With PBEsol, we obtain for the (100) surface of CoNiSi4 in C2/m (12.3 Å film) a mean distance to the nearest neighbour of 2.286 Å, a distance between the film's outermost nuclei of 10.62 Å and a shortest distance between two atoms of 2.252 Å. With PBE, we obtain for a neutral La antisite on the Y site (next to 12 Al, 2 La and 2 Y) in tetragonal intermetallic LaY3Al8 in P-4m2 (24 atoms per supercell, pure elements as reference) a formation energy of 0.08 eV. With PBE, we obtain for In-site Pb in wurtzite InSb (with 5.56% lead) a lattice constant a of 4.710 Å, a lattice constant c of 7.694 Å, a mean distance from the doped site to its 4 nearest neighbours of 3.004 Å and a change in volume per atom of 1.200 %. With PBE+D3(BJ), we obtain for a (010)-oriented surface of monoclinic InGa2AlP4 (indium gallium aluminum phosphide) in Cm (film 5.9 angstroms in thickness) a computed smallest direct gap of 0.672 eV. With rev-vdW-DF2, we obtain for a (001)-oriented surface of monoclinic HfTiSi4 (hafnium titanium silicide) in C2/m (film 21.7 angstroms in thickness) a work function of 4.49 eV. Calculations on Ga5AlAs6 in Cm with SevenNet-0 (machine-learned potential) yield a volume of 23.7 Å³ per atom. Calculations on a (11-20)-oriented surface of trigonal VNbN2 (vanadium niobium nitride) in P3m1 (film 4.7 angstroms in thickness) with PET-OMAD-S (machine-learned potential) yield a surface energy of 1.40 J/m². With PBE, we obtain for a (100)-oriented surface of orthorhombic intermetallic TaW in Cmmm (film 6.4 angstroms in thickness) a work function of 4.00 eV. Calculations on the (001) surface of Ta2NbGe6 in C222 (13.6 Å film) with PBEsol yield a density of states within about 0.2 eV of the Fermi level of 0.656 states/eV per atom. With PBE, we obtain for a (100) thin film of VO2 (vanadium oxide) (thickness ≈ 11 Å, S substituted for the outermost O) a density of states within about 0.2 eV of the Fermi level of 0.454 states/eV per atom, a spin polarisation near the Fermi level of 80.74 % and a largest spin moment on one atom of 1.278 μB. Calculations on a (110)-oriented surface of tetragonal LiAgF2 (lithium silver fluoride) in I-42d (film 7.3 angstroms in thickness) with PET-OMat-S (machine-learned potential) yield a surface energy of 0.31 J/m². Calculations on a (0001) thin film of intermetallic FeCo2 (thickness ≈ 12 Å, indexed as {111} in the underlying cubic cell) with PBE yield a net magnetic moment of 1.94 μB per atom. With LDA, we obtain for a neutral W antisite on the Se site in trigonal W2S3Se in P3m1 (24-atom host supercell) (remark: doubtful: the moment doesn't fit the electron count, so bands are partly filled on this k-mesh) a net spin moment of the cell of 1.701 μB and a largest spin moment on one atom of 0.918 μB. With PBEsol, we obtain for a neutral Zn-on-Cd antisite in Mg2CdZn3O6 in P3m1 (48-atom cell) a mean outward shift of the defect site's first shell of neighbours of -0.105 Å and a largest shift of a host atom of 0.115 Å. With PBEsol, we obtain for hexagonal Na3Ba3Bi2P (sodium barium bismuth phosphide) in P-6 a density of 5.242 g/cm³, a mean distance to the nearest neighbour of 3.237 Å, a lattice constant a of 8.311 Å, a lattice constant c of 4.924 Å, a mean distance from P to its 9 nearest neighbours of 3.309 Å and a mean distance from Bi to its 9 nearest neighbours of 3.398 Å. With vdW-DF, we obtain for rhombohedral intermetallic AgCuAl2 in R3m (remark: doubtful) a mean Fermi velocity of 8.252 10⁵ m/s. Calculations on hexagonal Hg2SSe in P6_3mc with PBE yield a lattice constant a of 4.336 Å, a lattice constant c of 14.20 Å, a density of 7.361 g/cm³, a mean distance to the nearest neighbour of 2.630 Å and a shortest distance between two atoms of 2.601 Å. Calculations on a neutral P monovacancy (next to 2 Ca, 4 Cd and 1 Sr) in monoclinic SrCaCd4P4 (strontium calcium cadmium phosphide) in C2/m (30-atom host supercell) with r2SCAN yield a mean outward shift of the defect site's first shell of neighbours of -0.073 Å and a largest shift of a host atom of 0.358 Å. With PBEsol, we obtain for a (110) film of CoSi2 (about 11 Å thick, with Cu for the outermost Si) a net magnetic moment of 0.05 μB per atom. With PBEsol, we obtain for the (11-20) surface of alpha-LiAlO2 in R-3m (4.2 Å film) (remark: doubtful: it includes the strain energy of another functional's geometry) a surface energy of 2.32 J/m². With SevenNet-0 (machine-learned potential), we obtain for tetragonal BaSrHfTiO6 in I-4 a volume of 13.6 Å³ per atom. Calculations on an atomically thin sheet of monoclinic In3GaSe4 (indium gallium selenide) in Pm (1L) with PBE+D3(BJ) yield a formation energy of -0.42 eV per atom. With rev-vdW-DF2, we obtain for a (010)-oriented surface of orthorhombic Ta2O5 (tantalum oxide) in Pmmn (film 6.5 angstroms in thickness) (remark: doubtful: it includes the strain energy of another functional's geometry) a surface energy of 0.86 J/m². With MACE-MPA-0 (machine-learned potential), we obtain for a neutral O monovacancy (next to 1 Si) in tetragonal Zn4SnSiO8 in I-4 (28 atoms per supercell, pure elements as reference) a formation energy of 5.30 eV.